{"compound": "orthorhombic Sc₃O₂N", "space_group": "Immm", "method": "r2SCAN", "nearest neighbours (Sc–N) [Å]": 2.18, "nearest neighbours (Sc–O) [Å]": 2.23}
{"compound": "RhPd4Pt3", "space_group": "Pmm2", "method": "r2SCAN", "volume [Å³ per atom]": 15.0}
{"compound": "hexagonal InSc₂N", "space_group": "P6₃/mmc", "method": "r2SCAN", "mean Bader basin volume (Sc) [Å³]": 11.1, "mean Bader basin volume (In) [Å³]": 31.4, "mean Bader basin volume (N) [Å³]": 15.1}
{"compound": "triclinic CrFeSr₂O₆", "space_group": "P1", "method": "r2SCAN+U", "net moment [μB per atom]": 0.00}